DFT results

According to DFT-HSE06, W at the Hf position (W_{Hf}) in hafnium(IV) oxide in Pca2_1, #29 (total magnetic moment 0 μB for q = +2 and 1 μB for q = +1) has an E(+1/+2) - E_VBM of 3.00 eV and an E_CBM - E(+1/+2) of 3.09 eV. At the r²SCAN+rVV10 level, the reaction In-O-H* + ZrCl4 → In-O-ZrCl3* + HCl (next cycle's ligand exchange; following O-H* + InMe3 → O-InMe2* + CH4 and then O-InMe2* + H2O → O-InMe(OH)* + CH4 and then O-InMe(OH)* + H2O → O-In(OH)2* + CH4; the grafted In is bonded to one O and one OH of the surface) on α-cristobalite SiO2(101) with 4.9 single silanols per nm² (1.63 nm² cell) (remark: not checked against measurements; the starting surface has a lower form) shows an E(pre-reaction complex) − E(surface) − E(gas-phase reactant) of -2.09 eV, an overall reaction energy ΔE (isolated reactants → isolated products) of -0.52 eV, a final-state energy with the by-product desorbed, referenced to the isolated reactants (best site found) of -0.67 eV, a reaction energy from isolated reactants to adsorbed products (before desorption) of -0.85 eV and a ΔE for desorption of the volatile product of 0.34 eV. According to rev-vdW-DF2//r²SCAN+rVV10, the reaction C3H8(g) → CH(CH3)2* + H* (dissociative adsorption; CH(CH3)2 goes to the In adatom and H to the N rest atom) at an adatom and the nearest rest atom (bare In and bare N) on clean InN(000-1) surface with indium adatoms in a (2×2) arrangement (1.30 nm² slab cell) (remark: r2SCAN+rVV10 missed its lab check on barriers; a spin crossing wasn't calculated) has a ΔE‡ (from the adsorbed state) of 0.45 eV, an ETS relative to separated reactants of 0.13 eV, a barrier for the reverse reaction of 2.18 eV and an Ea,overall (largest energy increase from any state to a later one) of 0.45 eV. At the DFT-r2SCAN level, germanium segregated at the Mo(110)∥Si-terminated 3C-SiC(111) coincidence interface (one impurity atom per 0.84 nm², near-coincidence match of 6:5 surface cells, in-plane rotation 19.5°, misfit accommodated by straining SiC 2.3% and 0.2%) (remark: not checked against measurements; an idealized interface, with no sites tried inside the SiC) shows a segregation energy at the preferred site with respect to the substitutional position in bulk Mo (negative = exothermic) of -0.46 eV. According to r²SCAN on HSE06 geometries, the Mg–C complex (Mg_{Zr}–C_{O}) in monoclinic zirconium(IV) oxide (charge 0, spin 1, on the O site with 3 Zr at a mean 2.09 Å, about C1 symmetry, nucleus: Zr with 6 O at 2.04 to 2.32 Å and 1 C at 2.52 Å, 2.52 Å from the atom with the most spin) has a Voronoi spin population of the atom of 0.094 electrons. At the rev-vdW-DF2//r²SCAN+rVV10 level, the ligand transfer F* + B(CH3)3 → CH3* + BF(CH3)2, which hands CH3 to a top Al atom (originally bonded to 4 F and 2 O) on a-AlOF (lateral cell area of 1.39 nm²) (remark: r2SCAN+rVV10 missed its lab check on barriers; includes a rearrangement after desorption; one site of one small amorphous model; the starting site has a lower form) shows an overall barrier including desorption (largest rise from any state to a later one) of 1.45 eV. At the rev-vdW-DF2 level, a single Mg adatom on Si(100)-(2×1), with one OH and one H on each dimer, and every OH on the same side of the row (remark: the same calculation in r2SCAN+rVV10 missed its lab check on metal adatoms; the adatom is only metastable, as it can react with the surface) shows an Ead, free-atom reference (negative for exothermic adsorption) of -0.694 eV. At the r²SCAN+rVV10 level, Al-doped antipolar orthorhombic Pbca Hf0.5Zr0.5O2 with 12.5% Al on the cation sites and 3.12% charge-compensating O vacancies on the O sites (epitaxially strained to the (001) plane of the polar phase at -2% biaxial strain, in its own lowest-energy orientation, single Hf14Zr14Al4O62 SQS) (remark: not checked against measurements) shows an energy relative to the monoclinic film of 38.0 meV per formula unit. According to ωB97X-D3(BJ), gas-phase ligand exchange between TaF5 and SiCl(CH3)3 to form TaClF4 and SiF(CH3)3 has a Ta–Cl internuclear separation for the new bond in the first-listed product of 2.27 Å, a MBO(Ta–Cl) for the new bond in the first product of 1.19, a net atomic charge of Ta in the first product by Hirshfeld partitioning of 0.93 e, a length of the new silicon–fluorine bond in the second reaction product of 1.62 Å, a Mayer bond index for the Si-F bond formed in the second product of 1.07 and a Si Hirshfeld charge (product 2) of 0.45 e. According to DD-PBE0 on HSE06 geometries, Ag at the Si position (Ag_{Si}) in zinc-blende Si0.5Ge0.5 in F-43m, #216 (an ordered alloy, charge 0, spin 1/2, about Cs symmetry, nucleus: Ge with 3 Si at 2.38 to 2.40 Å and 1 Ag at 2.54 Å, with the most spin, mean of 2 alike) (remark: not the lowest state that a search found; not HSE06's ground state; may be spin-contaminated; sensitive to the k-mesh) has a Voronoi spin population of the atom of 0.196 electrons. At the HSE06 at r²SCAN's lattice level, the P–P complex (P_{In}–P_{In}) in ZB indium monophosphide (charge -2, C1 symmetry, local vibrational mode: the highest of 10 found about its light atoms, shared by the defect's P and P) (remark: further local modes may be missing) shows an ω_harm (64-site cell, 1 k-point) of 510 cm⁻¹. At the DFT-r2SCAN level, Mg/Mo co-doped zinc-blende AlN (6.25% Mg and 2.08% Mo, as fractions of cation sites) (zero pressure, one Al44Mg3MoN48 SQS) (remark: not checked against measurements) shows a unit-cell parameter a of 4.398 Å. According to r²SCAN+rVV10, the ligand transfer F* + Al(C2H5)3 → C2H5* + AlF(C2H5)2, which hands C2H5 to a top Ga atom (originally bonded to 5 F) on fivefold site on the (01-12) surface of GaF3 (lateral cell area of 2.01 nm²) has an atomic charge of the reacting F atom at the transition state from Bader analysis of -0.77 e, an atomic charge of the reacting Al atom at the transition state from Bader analysis of 2.39 e and an atomic charge of the reacting C atom at the transition state from Bader analysis of -0.80 e. According to PBEsol on HSE06 geometries, F on C's site next to vanadium (V, which isn't a vacancy) on Si's site in 4H-SiC in P63mc (4H polytype, charge +2, spin 1, on the hexagonal site of C and the quasi-cubic site of Si, about C1 symmetry) has a total carbon spin population of 0.03 electrons, a total fluorine spin population of 0.06 electrons, a total silicon spin population of 0.15 electrons and a total vanadium spin population of 1.75 electrons. According to rev-vdW-DF2 on r²SCAN+rVV10 geometries, the reaction Zn-O + H2 → Zn-H + H-O of one molecule with one Zn-O bond in ZnSnO3 (amorphous) (at one 2.07 Å bond between the attacked Zn (bonded to 4 O) and the leaving O (bonded to 3 Zn and 1 Sn, at 97°, 111° and 125° to the bond), selected for its low transition state) (remark: not checked against measurements; a learned potential made the glass; other bonds change too; the search is unsure in glasses with a metal; includes a lasting rearrangement of the glass) has a relative energy ΔE of the reactant complex (free gas + empty glass = 0) of 0.58 eV. According to LC-ωPBE-D3(BJ)/SMD//B3LYP-D4, the aqueous cleavage of the Si-O bond of SiF2-O in the ring SiF2O(SiH2O)3 (a cluster model of SiO2) by H3PO4 (3 further explicit waters, etchant at 1 mol/L, an alternative to the lowest path found, associative path) (remark: this method missed its lab check) has a free energy of activation ΔG_act (25 °C, max. rise from reactants or any prior minimum) of 53.3 kJ mol⁻¹. According to TASK, interstitial O near the interface of SiO2 with the polar 4H-SiC faces, (0001) and (000-1) (0.4 Å into the amorphous SiO2 from interface 2, the C face, (000-1), of 4H-SiC against SiO2, bonded to 1 C + 1 Si at charge +1, bonded to 3 Si at charge -2) (remark: one site in one model; a metastable level in HSE06; the same calculation in HSE06 missed its lab check) has a -1/-2 CTL referenced to the 4H-SiC VBM of 2.71 eV. At the r²SCAN on r²SCAN+rVV10 geometries level, one Xe atom in a-SiBCN (8 at.% H, Si28B24N54C8H10 supercell) (at the migration bottleneck of one glass model, centred 1.73 Å from the nearest atom before gas insertion, tightest contact 2.35 Å from guest Xe to host H) (remark: not checked against measurements; the glass is a bond-switching model; bonds of the glass change; what the saddle joins is unconfirmed; a structure isn't fully relaxed; the barrier is only a lower bound for its path; one of the path's saddles is unconfirmed, so the barrier may be too low) shows a bottleneck energy of the easiest permeation path through the glass, relative to the permeant in vacuum of 6.52 eV. At the DD-PBE0 on HSE06 geometries level, the Y–B complex (Y_{Hf}–B_{Si}) in hafnium(IV) silicate in I4_1/amd, #141 (charge -1, spin 1/2, about Cs symmetry, nucleus: Y with 8 O at 2.22 to 2.44 Å, part of the defect, 2.44 Å from the atom with the most spin) shows a Voronoi spin population of the atom of 0.011 electrons. According to DFT-r2SCAN, a free-standing (101) slab, 1.19 nm thick, of moly disilicide in I4/mmm, #139 (conduction along [1-1-1] at 300 K, slab of 12 atomic layers cleaved to leave Si 0.99 Å above the underlying Mo plane on each face, ordered array of 7.4 O adatoms per nm² on the upper face) (remark: not checked against measurements) has a ballistic electrical conductance per unit transverse length of 5.39 G₀/nm, an area-specific ballistic conductance G_bal/A of 0.352 ×10¹⁵ S/m², a Sharvin conductance per unit area relative to the bulk value of 2.61, a conductivity normalised by its bulk value at the same constant τ of 1.01 and a ballistic conductance ratio G/G_clean (same crystallographic direction) of 0.865. At the r²SCAN+rVV10 level, the reaction B-O + HCl → B-Cl + H-O of one molecule with one B-O bond in BSG dielectric containing four boron atoms per 15 silicon atoms (represented by Si30B8O72) (avg. over 3 typical bond sites) (remark: barely checked against measurements; the glass is a bond-switching model; probably about 0.2 eV too low, to judge by coupled cluster on molecules; at some sites the attacked bond doesn't fully break) shows a ΔE‡ (relative to the separated gas molecule and glass) of 0.86 eV and an ETS − E(lowest state of the molecule beside the bond) of 1.06 eV. At the RPBE//rev-vdW-DF2 level, CH3CHCHCH2* dissociation to CH2CHCHCH2* + H* at the (100) surface of rhodium (remark: not checked against measurements) shows a reaction energy relative to isolated adsorbed species, without coadsorbate interactions of -0.22 eV. According to r²SCAN+rVV10//rev-vdW-DF2, the reaction Si3H8* → SiH3SiH2* + SiH3* on Si-terminated PtSi(011) (axes b < a < c) precovered with 3.8 CH2CHCH2 per nm² (simulation cell of 1.58 nm² in the surface plane) (remark: the same calculation in rev-vdW-DF2 missed its lab check on clean surfaces' barriers; the layer rearranges into a higher form than its reference, and a lower one may exist; a lower path, on which other bonds change too, may exist) has a forward barrier Ea,fwd, referenced to the adsorbed reactant of 2.45 eV, an activation barrier for the back reaction starting from separately adsorbed products of 3.25 eV and an apparent activation barrier, referenced to the gas-phase reactant of 1.96 eV. According to DFT-r2SCAN, Ir migration by the vacancy mechanism in OsAl in Pm-3m (on Al's site, paired with a vacancy of Al) (remark: not checked against measurements; in the lowest pair an atom of Os has filled the Al vacancy and left its own site empty) has a binding energy of the solute–vacancy pair (positive values mean binding) of 1.10 eV. According to DFT-r2SCAN, Rh at the Ga position (Rh_{Ga}) in ordered Ga0.75Al0.25P in P-43m, #215 (alloy with ordered site occupancies) (remark: this charge state isn't settled) has a Bader charge on Rh for defect charge state q = 0 of 0.00 e and a Bader charge on Rh for defect charge state q = -1 of 0.04 e. At the DFT-HSE06 level, Mo on Ti's site in rutile TiO2 in P42/mnm (charge 0, spin 1, about C2h symmetry, nucleus: O with 2 Ti at 1.89 to 1.95 Å and 1 Mo at 2.05 Å, 2.05 Å from the atom with the most spin, mean of 2 alike) shows an oxygen-17 hyperfine interaction tensor eigenvalue closest to zero of -0.44 MHz, an oxygen-17 hyperfine interaction tensor eigenvalue with the middle absolute value of -0.56 MHz, a largest-magnitude principal value of the ¹⁷O hyperfine tensor of 6.47 MHz and a core-polarisation term of the isotropic ¹⁷O HFCC of 2.06 MHz. According to HSE06-D3(BJ)//r²SCAN+rVV10, the ligand transfer F* + SnCl4 → Cl* + SnFCl3, which hands Cl to a top Al atom (originally bonded to 3 O and 3 F) on fluorinated α-Al2O3(0001) with 15.3×10¹⁴ F/cm² (lateral cell area of 1.37 nm²) (remark: r2SCAN+rVV10 missed its lab check on barriers; a lower path may exist; a surface atom is also pulled from its site) has a barrier height measured from the adsorbed state of 2.80 eV, a transition state energy with respect to the separated reactants of 2.29 eV and a reverse reaction barrier with an intermediate as the initial state of 0.22 eV. At the optB86b-vdW on r²SCAN geometries level, Ru on Ag's site in Ag in Fm-3m shows a magnetic moment on the Ru atom of 0 μ_B. According to HISS, Zn on Ga's site near the interface of Al2O3 on GaN(0001) (3.4 Å into the GaN from interface 1, the Ga face, (0001), of GaN against Al2O3) (remark: one site in one model; the same calculation in HSE06 missed its lab check) has an ε(0/-1) − E_VBM, GaN of 0.53 eV. According to PBEsol on HSE06 geometries, P on Ga's site in zinc-blende GaP in F-43m (charge +1, spin 1/2, about C3v symmetry, nucleus: Ga with 4 P at 2.36 to 2.37 Å, 9.86 Å from the atom with the most spin, mean of 3 alike) has a Voronoi spin population of the atom of 0.005 electrons. At the r²SCAN+rVV10 level, Eu-doped antipolar orthorhombic Pbca Hf0.5Zr0.5O2 with 12.5% Eu on the cation sites and 3.12% charge-compensating O vacancies on the O sites (zero pressure, one Hf14Zr14Eu4O62 SQS) shows a cell volume divided by the number of cation sites of 34.37 Å3. According to HSE06 ΔSCF, an O atom (bonded to 3 Al at 1.74 to 1.84 Å; 2.9 Å from the defect's centre; 1.6 Å into the amorphous Al2O3 from the interface) at an O vacancy with added 2 F (charge 0; 0.7 Å into the amorphous In3GaZn2O8 from the interface) in a stack of a-Al2O3 on a-In3GaZn2O8 (remark: atoms' shifts narrowly missed their lab check; one small model of the interface) has an O 1s BE shift (reference: mean peak position inside the amorphous Al2O3, defect absent) of 0.10 eV.